Simulation summary

formula; space group; method; result
orthorhombic distrontium germanide; Pnma, #62; r²SCAN; "occupation n_4s per Ge atom 1.7; centroid of the occupied Ge 4s PDOS (E_VBM = 0) -7.13 eV; occupation n_4p per Ge atom 4.4; centroid of the occupied Ge 4p PDOS (E_VBM = 0) -0.85 eV"
HfCr2Ga4 intermetallic; I4/mmm, #139; r²SCAN; computed Eg (with SOC) 0.00 eV